Calculated properties

| Crystal | Space group | Case | Theory | Remark | Result |
|---|---|---|---|---|---|
| MnFe2TiO6 | R3 | - | r2SCAN+U with independent particles and r2SCAN+U's gap, where absorption reaches 1 per μm | by direct transitions alone, 0.33 eV above the indirect gap | photon energy at α = 1 × 10⁴ cm⁻¹ 1.95 eV |
| KMn2FeO6 | P-31m | temperature: 300 | Boltzmann equation in r2SCAN+U | without scattering by spins | Tr(κph)/3 at 300 K from the phonon Boltzmann equation at the r2SCAN+U level 6.67 W/(m K); r2SCAN+U phonon thermal conductivity at 300 K in the direction of poorest heat conduction 1.27 W/(m K); lattice thermal conductivity anisotropy κ_max/κ_min at 300 K (r2SCAN+U) 7.4 |
| LuMgCrO4 | Imma | temperature: 300 | Boltzmann equation in r2SCAN | without scattering by spins | orientation-averaged phonon thermal conductivity at 300 K from r²SCAN Boltzmann transport calculations 17.97 W/(m K); minimum over directions of the r2SCAN lattice thermal conductivity (LTC) at 300 K 17.0 W/(m K); highest-to-lowest directional ratio of lattice thermal conductivity κl at 300 K obtained by solving the BTE with r2SCAN force constants 1.11 |
| Ba2ReO5 | Pnma | - | DFT (r2SCAN) | - | maximum on-site magnetic moment 0.32 μ_B; spontaneous magnetization 0.00 T; energy change from FM to the most stable non-FM ordering -33 meV per magnetic atom |